Computed values

At the WC level, CoSbTe in Pmn21, #31 (on the lattice of IrSbTe) shows a mean density of states in a window of roughly ±0.2 eV centred on EF of 0.336 states/eV per atom.
At the r²SCAN+SOC level, Ti2PbN in R-3m, #166 shows a mean density of states in a window of roughly ±0.2 eV centred on EF of 0.549 states/eV per atom and a mean carrier speed at the Fermi energy of 4.532 10⁵ m/s.
According to DFT-LDA, VSe in P63/mmc, #194 (+1.2% biaxial strain in the (10-10) plane) (remark: not the ground state) has a mean density of states in a window of roughly ±0.2 eV centred on EF of 1.125 states/eV per atom, a mean carrier speed at the Fermi energy of 2.168 10⁵ m/s, a spin polarization near EF of 64.26 % and a maximum local spin moment of 2.808 μB.
According to DFT-LDA, Ti2PdRh5 in I4/mmm, #139 has a mean density of states in a window of roughly ±0.2 eV centred on EF of 0.832 states/eV per atom.
According to GGA-PBEsol, Y3HfO in Pm-3m, #221 has a mean density of states in a window of roughly ±0.2 eV centred on EF of 1.139 states/eV per atom, a Voigt–Reuss–Hill shear modulus of 39.19 GPa, a VRH-averaged elastic modulus E of 101.7 GPa, an elastic stiffness c11 of 111.4 GPa, an elastic stiffness c12 of 69.87 GPa and an elastic stiffness c44 of 59.91 GPa.
At the r²SCAN+rVV10 level, WPtS3Se in P3m1, #156 shows a mean density of states in a window of roughly ±0.2 eV centred on EF of 0.150 states/eV per atom, a Voigt–Reuss–Hill shear modulus of 31.94 GPa, a VRH-averaged elastic modulus E of 78.43 GPa, an elastic stiffness c11 of 175.8 GPa, an elastic stiffness c12 of 41.82 GPa and an elastic stiffness c13 of 22.47 GPa.
At the TPSS level, TaRh2Al5 in I4/mmm, #139 shows a mean density of states in a window of roughly ±0.2 eV centred on EF of 0.173 states/eV per atom.
According to r²SCAN, AgScInAl in Pmmm, #47 has a mean density of states in a window of roughly ±0.2 eV centred on EF of 0.494 states/eV per atom and a mean carrier speed at the Fermi energy of 6.618 10⁵ m/s.
According to N12, Zr3CrSe6 in R-3 has a mean density of states in a window of roughly ±0.2 eV centred on EF of 0.457 states/eV per atom, a spin polarization near EF of 4.51 % and a maximum local spin moment of 2.286 μB.
According to rev-vdW-DF2, Sc3Pd2Ga4 in P-6, #174 has a mean density of states in a window of roughly ±0.2 eV centred on EF of 0.372 states/eV per atom.
According to optB88-vdW, ZrCoGa5 in P4/mmm, #123 has a mean density of states in a window of roughly ±0.2 eV centred on EF of 0.383 states/eV per atom.
At the r²SCAN level, Hf2In2C in R-3m (+3% biaxial strain in the (0001) plane) shows a mean density of states in a window of roughly ±0.2 eV centred on EF of 0.333 states/eV per atom, an energy relative to the unstrained structure of 26.34 meV per atom and an average in-plane normal stress (+ tensile, − compressive) of 6.864 GPa.